At the DFT (r2SCAN) level, monoclinic Y2MgRh2 [#15] shows an average partial charge on yttrium by Bader partitioning of 1.56 e, an average partial charge on magnesium by Bader partitioning of 1.35 e and an average partial charge on rhodium by Bader partitioning of -2.24 e.

According to r²SCAN+rVV10, monoclinic CeAg3Cl7 [#8] has an average partial charge on silver by Bader partitioning of 0.65 e, an average partial charge on cerium by Bader partitioning of 2.21 e and an average partial charge on chlorine by Bader partitioning of -0.59 e.

According to r²SCAN+rVV10, C12H18BrNO3 [P21] has an average partial charge on carbon by Bader partitioning of 0.36 e, an average partial charge on hydrogen by Bader partitioning of 0.04 e, an average partial charge on oxygen by Bader partitioning of -1.19 e, an average partial charge on nitrogen by Bader partitioning of -1.27 e and an average partial charge on bromine by Bader partitioning of -0.21 e.

At the r²SCAN+rVV10 level, triclinic C6H8N2O2 [#2] shows an average partial charge on carbon by Bader partitioning of 0.65 e, an average partial charge on hydrogen by Bader partitioning of 0.17 e, an average partial charge on oxygen by Bader partitioning of -1.25 e and an average partial charge on nitrogen by Bader partitioning of -1.35 e.

At the r²SCAN+U level, monoclinic KMn(SO4)2 [#12] shows an average partial charge on potassium by Bader partitioning of 0.91 e, an average partial charge on manganese by Bader partitioning of 1.97 e, an average partial charge on sulfur by Bader partitioning of 4.09 e and an average partial charge on oxygen by Bader partitioning of -1.38 e.

According to DFT (r2SCAN), FeRuRhSn [F-43m] has an average partial charge on iron by Bader partitioning of 0.68 e, an average partial charge on ruthenium by Bader partitioning of -0.60 e, an average partial charge on rhodium by Bader partitioning of -0.73 e and an average partial charge on tin by Bader partitioning of 0.65 e.

According to DFT (r2SCAN), cubic LaV2Al20 [#227] has an average partial charge on lanthanum by Bader partitioning of 1.07 e, an average partial charge on vanadium by Bader partitioning of -0.30 e and an average partial charge on aluminum by Bader partitioning of -0.02 e.

According to DFT (r2SCAN), hexagonal YNiP [#194] has an average partial charge on yttrium by Bader partitioning of 1.78 e, an average partial charge on nickel by Bader partitioning of -0.51 e and an average partial charge on phosphorus by Bader partitioning of -1.27 e.

At the r²SCAN+rVV10 level, C9H9N5O [P-1] shows an average partial charge on carbon by Bader partitioning of 0.39 e, an average partial charge on hydrogen by Bader partitioning of 0.25 e, an average partial charge on oxygen by Bader partitioning of -1.25 e and an average partial charge on nitrogen by Bader partitioning of -0.90 e.

According to DFT (r2SCAN), trigonal RhGeSbO6 [#163] has an average partial charge on rhodium by Bader partitioning of 1.51 e, an average partial charge on germanium by Bader partitioning of 2.53 e, an average partial charge on antimony by Bader partitioning of 3.06 e and an average partial charge on oxygen by Bader partitioning of -1.18 e.

At the DFT (r2SCAN) level, orthorhombic ScTaRu2 [#51] shows an average partial charge on scandium by Bader partitioning of 1.53 e, an average partial charge on tantalum by Bader partitioning of 1.27 e and an average partial charge on ruthenium by Bader partitioning of -1.40 e.

According to r²SCAN+rVV10, CsAg2RuBr8 [P-1] has an average partial charge on cesium by Bader partitioning of 0.87 e, an average partial charge on silver by Bader partitioning of 0.54 e, an average partial charge on ruthenium by Bader partitioning of 1.08 e and an average partial charge on bromine by Bader partitioning of -0.38 e.

At the DFT (r2SCAN) level, Ba6PtAg2 [P21/c] shows an average partial charge on barium by Bader partitioning of 0.85 e, an average partial charge on platinum by Bader partitioning of -1.89 e and an average partial charge on silver by Bader partitioning of -1.60 e.

At the r²SCAN+U level, triclinic CuCoV2O7 [#1] shows an average partial charge on copper by Bader partitioning of 1.27 e, an average partial charge on cobalt by Bader partitioning of 1.51 e, an average partial charge on vanadium by Bader partitioning of 2.31 e and an average partial charge on oxygen by Bader partitioning of -1.06 e.

According to DFT (r2SCAN), monoclinic Ca2Cu3Ga2 [#12] has an average partial charge on calcium by Bader partitioning of 1.35 e, an average partial charge on copper by Bader partitioning of -0.53 e and an average partial charge on gallium by Bader partitioning of -0.56 e.

According to DFT (r2SCAN), rhombohedral Mg6PtAu12 [#148] has an average partial charge on magnesium by Bader partitioning of 1.63 e, an average partial charge on platinum by Bader partitioning of -1.26 e and an average partial charge on gold by Bader partitioning of -0.71 e.